Crystal & Space group & Case & Method & Remark & Result \\
\hline
NbTi$_2$W$_3$N$_6$ & P3m1 & - & GGA-PBEsol & - & density of states within about 0.4 eV of the Fermi energy 0.398 states/eV per atom \\
CuRu2P2I2 & F-43m & -1% uniaxial strain along [111] & GGA-PBEsol & - & density of states within about 0.4 eV of the Fermi energy 0.440 states/eV per atom \\
ordered Si$_{0.5}$Ge$_{2.5}$Sb$_4$ & Pm & - & LAK & - & density of states within about 0.4 eV of the Fermi energy 0.315 states/eV per atom \\
MoSeO4 & P2/m & at 5 GPa & LDA & - & density of states within about 0.4 eV of the Fermi energy 0.452 states/eV per atom; largest atomic spin magnetic moment 0.914 μB \\
ordered Sb$_2$Se$_{0.5}$S$_{0.5}$ & P3m1 & - & LDA & doubtful & density of states within about 0.4 eV of the Fermi energy 0.466 states/eV per atom \\
Ta$_3$Al$_3$C$_5$ & P6$_3$/mmc & under 20 GPa pressure & GGA-PBEsol & - & density of states within about 0.4 eV of the Fermi energy 0.231 states/eV per atom \\
RuC$_2$ & Pmmn & - & GGA-PBEsol & - & density of states within about 0.4 eV of the Fermi energy 0.605 states/eV per atom \\
NbSn$_3$Se$_8$ & P-6m2 & +1.2% uniaxial deformation along [11-20] & PBE+D3(BJ) & - & density of states within about 0.4 eV of the Fermi energy 0.500 states/eV per atom; strain energy 0.874 meV atom⁻¹; σ (uniaxial, tension positive) 1.044 GPa \\